First-principles data

4H-SiC (space group P63mc), F on C's site, 4H polytype, charge 0, spin 1/2, on the quasi-cubic site of C, about Cs symmetry, nucleus: C with 4 Si at 1.83 to 1.89 Å, 1.83 Å from the atom with the most spin, mean of 2 alike; DD-PBE0 on HSE06 geometries; isotropic ¹³C hyperfine coupling constant 21.2 MHz; ¹³C anisotropic hyperfine parameter b (A∥ = a + 2b) 2.25 MHz; Voronoi spin population of the atom 0.031 electrons